| Formula | Symmetry | Case | Functional | Remark | Result |
|---|---|---|---|---|---|
| RhSrO6I | P312 | - | rMGGAC | doubtful | hole mass (harmonic mean over directions) 4.198 m_e |
| Ba2Ag2Cd2S5 | C2/m | - | HISS | - | hole mass (harmonic mean over directions) 0.601 m_e |
| KRbCsP | F-43m | - | r2SCAN meta-GGA | - | hole mass (harmonic mean over directions) 0.980 m_e |
| Zn2HgCdTe4 | P3m1 | - | TASK | - | hole mass (harmonic mean over directions) 0.260 m_e |
| LaYCu2O4 | P-6m2 | 2 + 2 superlattice | r2SCAN meta-GGA | doubtful | hole mass (harmonic mean over directions) 2.800 m_e |
| Cs2CrF5 | P4/mmm | - | r2SCAN meta-GGA | doubtful | hole mass (harmonic mean over directions) 8.296 m_e |
| Li5BrI4 | I4/mmm | - | DFT (PBEsol) | doubtful | hole mass (harmonic mean over directions) 0.887 m_e |
| TiAgCuFr2Se4 | C222 | - | r2SCAN meta-GGA | - | hole mass (harmonic mean over directions) 0.875 m_e |
| SrPtAs2O8 | C2/m | - | LMBJ | doubtful | hole mass (harmonic mean over directions) 3.055 m_e |
| HgCu2Br3I | P1 | - | GFN1-xTB (tight binding) | doubtful | hole mass (harmonic mean over directions) 3.931 m_e |
| half-Heusler PdTiGe | - | - | v2-sregTM | - | hole mass (harmonic mean over directions) 0.835 m_e |
| AlGaCu2Se4 | I-42m | - | r²SCAN+D4+SOC | - | hole mass (harmonic mean over directions) 0.291 m_e |
| SrPbCu4O4 | I-4m2 | - | DFT (PBEsol) | - | hole mass (harmonic mean over directions) 0.802 m_e; highest zone-centre vibration of the computed cell 607.1 cm⁻¹ |
| InGaMgSe2Te2 | C2 | - | DFT (PBEsol) | - | hole mass (harmonic mean over directions) 0.219 m_e; shear modulus (Hill average) 15.61 GPa; Young's modulus (Hill average) 39.91 GPa; Poisson's ratio (Hill average) 0.278; longitudinal speed of sound in a polycrystal 3.189 km/s |
| BeSnPAs | I212121 | - | r2SCAN meta-GGA | - | hole mass (harmonic mean over directions) 0.204 m_e |
| InAlAg2O4 | C2/m | - | DFT (PBEsol) | doubtful: it relaxed to a cell whose proportions differ from the given one's by over 8% | hole mass (harmonic mean over directions) 1.027 m_e; shear modulus (Hill average) 44.46 GPa; Young's modulus (Hill average) 120.7 GPa; highest zone-centre vibration of the computed cell 647.4 cm⁻¹; energy of mixing from AgAlO2 and AgInO2 in the R-3m structure 52.43 meV/atom; Poisson's ratio (Hill average) 0.357 |
| Cd2Hg3ZnS6 | Cm | - | GAM | - | hole mass (harmonic mean over directions) 0.241 m_e |
| AgBiSrSe3 | Cmcm | - | r2SCAN meta-GGA | doubtful | hole mass (harmonic mean over directions) 0.401 m_e |
| ZnHg2Mg3Te6 | P3m1 | - | DFT-LDA | - | hole mass (harmonic mean over directions) 0.142 m_e |
| cadmium metastannate (CdSnO3) | Cmcm | - | AM05 | - | hole mass (harmonic mean over directions) 2.670 m_e |
| Zn2CdTe3 | Cc | - | GLLB-SC | - | hole mass (harmonic mean over directions) 0.203 m_e |
| HfSi5C6 | R3 | - | DFT (PBEsol) | - | hole mass (harmonic mean over directions) 1.046 m_e; shear modulus (Hill average) 124.8 GPa; Young's modulus (Hill average) 310.3 GPa; elastic constant C11 392.4 GPa; elastic constant C12 154.8 GPa |
| GaIn3Cu4O8 | P-3m1 | - | r2SCAN meta-GGA | doubtful | hole mass (harmonic mean over directions) 2.954 m_e |
| MgAgGaTe3 | Cm | - | SCAN | doubtful | hole mass (harmonic mean over directions) 0.588 m_e |